First-principles data

- PtAl (P2$_1$3, No. 198), antisite–interstitial pair (Al_Pt + Pt_i), energetically most favorable configuration among those sampled: RPBE + dilute-defect thermodynamics (remark: not checked against measurements) apparent defect formation energy at 300 °C, stoichiometric composition 4.19 eV, Arrhenius formation energy at 300 °C in Al-rich material (0.2 at.% excess Al) 3.11 eV, Arrhenius formation energy at 300 °C in Pt-rich material (0.2 at.% excess Pt) 4.89 eV
- the aqueous conversion of [Co(C4H4O4)(H2O)5] (octahedral, quartet, ligand bound by 1 carboxyl O) to [Co(C4H4O4)(H2O)4] (octahedral, quartet, ligand bound by 2 carboxyl O), balanced by liquid water; ligand, in any protonation state: succinate: ωB97M-V/SMD//B3LYP-D4 with no outer waters (remark: not checked against measurements) standard ΔG at 25 °C 7.2 kJ/mol
- bare (010) surface of NiSi (space group Pnma, b < a and b < c), C atom (bonded to O and 2 C, and to Si of the surface) of intact adsorbed acetone, coverage 0.89 × 10¹⁴ cm⁻²: r²SCAN on r²SCAN+rVV10 geometries (remark: the thin slab distorts; the surface is metastable, as it has a lower form) C Bader charge (ground state) -0.07 e, final-state partial charge on C from Bader analysis, including the charge of the core hole -0.77 e, Bader electron gain ΔN of the adsorbate in response to core ionization (overestimates the transferred charge) 0.50
- densified vitreous SiO$_2$, one HF molecule: transition-state theory on rev-vdW-DF2 on r²SCAN+rVV10 geometries (remark: not checked against measurements; the glass is a bond-switching model; uncertain by an order of magnitude or more; a real film may be far more permeable; in some cells a lower path may be missing) log₁₀[P/(mol m⁻¹ s⁻¹ Pa⁻¹)] for the dilute gas at 200 °C, 5-cell median -23.9, log₁₀[P/(mol m⁻¹ s⁻¹ Pa⁻¹)] for the dilute gas at 400 °C, 5-cell median -21.4, log₁₀[P/(mol m⁻¹ s⁻¹ Pa⁻¹)] for the dilute gas at 900 °C, 5-cell median -18.7
- GeOF + F⁺ dissociation channel of isolated GeOF$_2$⁺: ωB97M-V//ωB97X-D3(BJ) (remark: not checked against measurements) fragmentation energy at 0 K 10.48 eV
- the gas-phase dissociative electron attachment e⁻ + CH2BrI → CH2I⁻ + Br: r²SCAN-D4//ωB97X-D3(BJ) (remark: not checked against measurements) 0 K thermochemical limit for the reaction 1.67 eV
- wurtzite AlN (P63mc), Gd on Al's site, neutral, 1e20 defects/cm³, averaged over directions: r²SCAN + T-matrix and Boltzmann transport (remark: this method missed its lab check) lattice thermal conductivity κ$_L$ at 300 K in the mass-only approximation for defect scattering 127 W/(m K), lattice thermal conductivity κ$_L$ at 300 K including only the force-constant perturbation of the defect 174 W/(m K)
- dissociative ionization of gas-phase InFI by electron impact to give InF⁺ + I + 2e⁻: CCSD(T)//ωB97X-D3(BJ) (remark: not checked against measurements) 0 K thermochemical limit for the reaction 10.70 eV
- GaN (P6$_3$mc, No. 186), ordered alloy with In substituting for 1 of 6 Ga atoms, WZ structure, P31m Ga$_5$InN$_6$ cell, charge state q = 0, tension ∥ [0001], other σ$_{ij}$ = 0: r²SCAN (remark: not checked against measurements; earlier instabilities weren't tested) ideal tensile strength σ$_{ideal}$ at the first Cauchy stress maximum 30.8 GPa, engineering strain corresponding to the ideal tensile strength 12.5 %, change in ideal tensile strength relative to the pure host -11.0 %
- gaseous InMe2(SiH3), name: dimethyl(silyl)indium: binary-encounter-Bethe (BEB) theory on Hartree-Fock orbitals with an ωB97M-V threshold (remark: not checked against measurements) maximum total ionisation cross section by electron impact 14.7 Å², energy of the electron-impact ionisation cross-section maximum 68 eV
- the reaction cyclo[CH(SiH2)CHCHCHCH]* → (Cp)* + SiH2* on Si-terminated tetragonal MoSi2(112): optB88-vdW//rev-vdW-DF2 (remark: not checked against measurements; the surface itself rearranges) energy change of the surface reaction, each species adsorbed on its own 0.26 eV
- gaseous TaMe2, name: dimethyltantalum: ωB97M-V without VV10//ωB97X-D3(BJ) (remark: not checked against measurements) rotationally averaged electronic polarisability in the static limit 14.1 Å^3